We ran rVV10 on monoclinic C26H16Te2 [P2_1/c, no. 14] and found that its harmonic mean of the directional hole effective masses is 2.210 mₑ, its Hill shear modulus is 4.93 GPa, its isotropic Young's modulus in the Voigt–Reuss–Hill (VRH) scheme is 13.35 GPa and its Poisson's ratio (Voigt–Reuss–Hill average) is 0.353.